Simulation summary

formula	space group	system	method	remark	result
In$_{6}$Te$_{2}$Se$_{7}$	Cm, #8	-	r2SCAN+rVV10	-	hole effective mass in the heaviest direction 4.553 m_e; energy separation between the highest and second-highest valence bands at the VBM k-point 0.10 eV; mean valence-band hole mass parallel to the layers 0.99 m_e
YOBr (yttrium oxybromide)	P4/nmm, #129	-	DFT-HSE06	-	calculated minimum direct band gap 5.60 eV
Sr$_{3}$LaSbTe$_{3}$	P4/mmm, #123	start: r²SCAN	GW (G0W0 from r2SCAN)	-	calculated bandgap 0.61 eV
LiZrIn$_{2}$	P4/mmm, #123	-	DFT-r2SCAN	-	D$_{calc}$ 6.78 g cm⁻³; decomposition energy (negative if stable) 2 meV per atom; cohesive energy (E$_{coh}$) 3.42 eV per atom; electronic DOS g(E$_{F}$) 0.51 per eV per atom
NaCuTa$_{2}$N$_{4}$	P$\bar{3}$m1, #164	-	DFT-r2SCAN	without LO-TO splitting	top zone-centre optical mode 768 cm^-1
SnHPO3	Cc	-	r2SCAN+rVV10	-	ΔE$_{Q}$(¹¹⁹Sn) 2.05 mm/s
KTl$_{2}$TaSe$_{4}$	I$\bar{4}$2m, #121	-	the Bethe-Salpeter equation (on r2SCAN's bands)	-	BSE binding energy of the lowest singlet exciton 0.267 eV
ScTc2Al	Fm-3m	-	DFT-r2SCAN	-	calculated bandgap 0.00 eV
LiLaSn2	Cmcm	-	phonons alone in PBEsol, at 300 K	-	electron mean free path λ (300 K) 7.8 nm
YMgPb	I4/mmm, #139	-	DFT-r2SCAN	-	D$_{calc}$ 6.71 g cm⁻³; decomposition energy (negative if stable) -82 meV per atom; electronic DOS g(E$_{F}$) 0.31 per eV per atom
Zr$_{3}$CN$_{2}$	I4/mmm, #139	-	phonons alone in PBEsol, at 300 K	-	electron mean free path λ (300 K) 8.6 nm
Li$_{5}$Hg$_{2}$Bi	P4/mmm, #123	-	r2SCAN+rVV10, from the optical spectrum	-	conduction-electron plasma energy 5.50 eV